Simulation summary

Crystal, Space group, Case, Functional, Remark, Result
V2AlC, P6_3/mmc, migration of the Ta interstitial, optB86b-vdW on r2SCAN geometries, not checked against measurements, "activation energy for migration within the (001) plane 1.63 eV; upper bound on the 3D migration barrier 5.20 eV; transition-state solution energy of Ta, highest saddle, vs. elemental bulk Ta 5.64 eV"
perovskite BaTiO3 with 2 Sr for Ba and 2 Zr for Ti in 8 formula units, -, "one quasi-random cell, stress-free, space group Cm, pseudocubic axes a ≤ b ≤ c", r2SCAN+rVV10, "not checked against measurements; the cell is polar, so this may be a frozen ferroelectric's response; includes local shifts around the defects", ionic contribution to the polarization based on formal charges 21.7 μC cm⁻²
diffusion of the interstitial F along the (112)[1-10] symmetric tilt grain boundary in C11b MoSi2, -, -, RPBE, not checked against measurements; some host atoms leave their sites in the lowest form; not relaxed in its magnetic state, "migration energy barrier in the [11-1] direction 1.44 eV; minimum migration barrier over directions, relative to the bulk value 1.15 eV; migration barrier in the easiest direction minus the bulk's, plus the segregation energy -1.86 eV"
(0001) surface of α-quartz SiO2 bearing 9.7 geminal silanols per nm², -, "band of the O-H stretch of hydrogen-bonded OH bonded to Si (the higher in wavenumber of 2 such; one mode per cell) at the reacting site after the step O-H* + SiMe3(NMe2) → O-SiMe3* + HNMe2, simulation cell of 1.4 nm²", GGA-PBEsol, the product may have lower forms, mean length of the bonds involved in the stretch 0.995 Å
Al2O3/In0.5Ga0.5As(110) interface with a nearby arsenic vacancy, -, "3.1 Å deep in In0.5Ga0.5As, measured from interface 1 (upper (110) face of In0.5Ga0.5As against Al2O3), 2 Ga + 2 In neighbours", HSE06 hybrid DFT, one site in one model; includes a wider rearrangement of the stack; not converged with the cell's size; this method missed its lab check, "(0/-1) charge transition level above the VBM of amorphous Al2O3 4.60 eV; EC − Et (0/-1, a-Al2O3) 0.84 eV"
amorphous Si4O5N2, -, "reaction Si-O + HCl → Si-Cl + H-O of one molecule with one Si-O bond, mean over 3 typical bonds", PBE0-D3(BJ) on r2SCAN+rVV10 geometries, "barely checked against measurements; a learned potential made the glass; probably about 0.2 eV too low, to judge by coupled cluster on molecules; many such bonds gave no path; at some sites the attacked bond doesn't fully break; at some sites a higher saddle may lie on the way", E(TS) − E(free molecule) − E(empty glass) 1.65 eV; energy barrier relative to the most stable pre-reaction complex at the bond 1.24 eV
bare Pt(110), -, "recoil ejection of Pt from the surface, kick along the outward normal to the Pt atom, which has 7 Pt-Pt bonds to the surface and is outermost, 0.87 nm² cell at 0 K", PBEsol on r2SCAN geometries, the same calculation in r2SCAN missed its lab check on differences between elements' cohesive energies, unrelaxed removal energy of neutral Pt (all atoms fixed) 6.95 eV
β-Si3N4(10-10) with NH2 and NH coverages of 4.5 and 4.5 nm⁻², -, "etch step (*N)2Si(OH)2 + H2O(g) + H2O(g) → (*N)Si(OH)3 + *NH + H2O(g) (H2O breaking the Si-N back bond, with a second H2O as the proton's relay; once the site has reacted with 1 H2O), in-plane cell area of 1.32 nm²", r2SCAN+rVV10, this method missed its lab check on barriers, E(TS) − E(adsorbed reactants) 2.57 eV; barrier height relative to the separated reactants 1.12 eV; reverse activation energy relative to the adsorbed products 1.95 eV
shorted metal-ferroelectric-metal structure of Pca2_1 Hf0.5Zr0.5O2(001) with Ta-terminated TaC(111) as top and bottom electrodes, -, "8 cation planes thick, ordered alloy, rock-salt TaC strained to fit the film, abrupt single-domain model, polarization counted from cubic fluorite, polarized from bottom to top, with one O moved from the film's outermost layer into the electrode at the top interface, one per 79 Å², neutral cell, planes counted from the interface that the polarization points away from", r2SCAN+rVV10, not checked against measurements; an electrode reconstructed; the defect may be spread over several sites, average Bader charge of the cations in cation plane 7 2.66 e; average Bader charge of the cations in cation plane 8 2.17 e
chlorine-terminated Ge(110) surface, -, "reaction GeCl2(g) + Cl* → GeCl3* (insertion in a surface bond) at a surface Ge atom, surface supercell of 1.36 nm²", r2SCAN+rVV10, includes the strain of a crowded layer, "Ge-Ge internuclear distance across the new bond in the optimized product structure 2.51 Å; r(Ge-Cl), bond formed, in the product geometry 2.20 Å"
4H-SiC, -, "F_i-Mg_Si pair, 4H polytype, charge +1, spin 1, on the quasi-cubic site of Si, about Cs symmetry, nucleus: Si with 4 C at 1.85 to 1.95 Å and 1 Mg at 2.58 Å, 1.87 Å from the atom with the most spin, mean of 2 alike", PBEsol on HSE06 geometries, the isotropic part lacks core polarization, isotropic HFCC of ²⁹Si 8.56 MHz; axial spin-dipolar term b of the ²⁹Si A-tensor (A∥ = a_iso + 2b) -0.39 MHz
β-Ga2O3, -, "Ti_Ga-Li_Ga pair, minimum-energy configuration at every charge state", r2SCAN meta-GGA, the supercell may bias an open shell's anisotropy; not checked against measurements, "lowest principal value of the elastic dipole tensor for q = +1, EF = E_VBM (positive = expansive) -0.5 eV; middle eigenvalue of the elastic dipole tensor, charge state +1, EF at the valence band maximum (positive for lattice expansion) 4.1 eV; highest elastic dipole principal value for the defect with charge +1, Fermi level at the top of the valence band (expansion positive) 8.6 eV"
amorphous gallium-zinc oxide (1:5 Ga:Zn), -, "Zn atom (bonded to 3 O; to 4 O without the defect; 1.68 Å from the defect) at an O vacancy (charge 0; the missing O was bonded to 4 Zn; nearest metals Zn at 1.6 Å, Zn at 1.7 Å, Zn at 1.7 Å, Zn at 2.0 Å and Zn at 3.1 Å)", LAK on r2SCAN geometries, "such values missed their lab check; a learned potential made the glass; the sign means little, as η is near 1", C_Q(⁶⁷Zn) 16.8 MHz
"missing O atom with F added, near the boundary of amorphous Al2O3 on amorphous SiO2", -, "2.6 Å deep in a-Al2O3, measured from interface 1", HSE06 hybrid DFT, one site in one model; shallow levels aren't counted; includes a wider rearrangement of the stack, "q(EF = E_VBM), a-Al2O3 1 e; stable charge state at the CBM of amorphous Al2O3 -1 e"
RuAl, Pm-3m, "Os migration by the vacancy mechanism, on Al's site, paired with a vacancy of Al", r2SCAN meta-GGA, not checked against measurements; the vacancy wasn't relaxed in its final electronic state; in the lowest pair an atom of Ru has filled the Al vacancy and left its own site empty, solute–vacancy binding energy (positive = attractive) 0.64 eV
[Ca(C2H4NO2)(OH)(H2O)5] in aqueous solution, -, "capped trigonal prismatic, singlet, ligand bound by 1 carboxyl O; ligand, in any protonation state: glycinate", ωB97M-V/SMD//B3LYP-D4 with no outer waters, -, IAO charge on Ca 1.76 e; IAO charge of glycinate -0.77 e; IAO partial charge of the OH ligand -0.82 e; mean q_IAO per H₂O ligand -0.04 e; net atomic charge of the most positive H from IAO population analysis 0.428 e